Formula & Symmetry & System & Method & Remark & Result \\
\hline
SrLaCoH$_{6}$(110) surface & F-43m & 10.3 Å thick film & DFT-HSE06 & doubtful & CBM depth below vacuum 2.6 eV \\
Ir$_{3}$Ni & Pmmm & - & PET-OMat-S (machine-learned potential) & - & atomic volume 14 Å3/atom \\
LaTaN$_{2}$O & Pbcm & neutral tantalum-site vacancy, 40-atom supercell & DFT-r2SCAN & - & net magnetic moment of the simulation cell (spin only) 5 Bohr magnetons; largest on-site spin moment 0.760 Bohr magnetons \\
LuFe$_{2}$Si$_{2}$(100) surface & I4/mmm & 5.8 Å thick film & DFT-r2SCAN & doubtful & work function φ 4.4 eV \\
wurtzite zinc telluride & - & substitutional phosphorus on the tellurium site, 1-in-18 replacement & PET-OMAD-S+D3(BJ) (machine-learned potential) & - & ΔE$_{sub}$ 0.7 eV \\
RaO & - & (11-20) film, about 12 Å thick, with Sr for the outermost Ra & DFT-PBEsol & - & ionization energy 2.6 eV \\
Cr$_{2}$ZnC & R-3m & - & DFT (LDA) & - & near-Fermi-level density of states (DOS, window half-width ≈ 0.2 eV) 0.990 states/eV per atom; Fermi-surface average of v$_{F}$ 2.394 10⁵ m/s \\
YRhAl$_{4}$Ge$_{2}$(11-20) surface & R-3m & 6.1 Å thick film & HSEsol & doubtful: it includes the strain energy of another functional's geometry & surface energy σ 1.5 J/m² \\
KRhTe$_{2}$(10-10) surface & P-3m1 & 14.1 Å thick film & HSE03+SOC & - & CBM depth below vacuum 3.5 eV \\
Hf$_{3}$Ti$_{2}$Se$_{10}$ & - & nanosheet & DFT-r2SCAN & - & CBM depth below vacuum 5.4 eV \\
TaFe(110) surface & Pm-3m & 10.7 Å thick film & DFT-r2SCAN & doubtful & orbital moment m$_{orb}$ of the most strongly magnetic element 0.035 Bohr magnetons \\
Sn5Te7 & P-3m1 & - & DFT-HSE06 & - & near-Fermi-level density of states (DOS, window half-width ≈ 0.4 eV) 0.434 states/eV per atom \\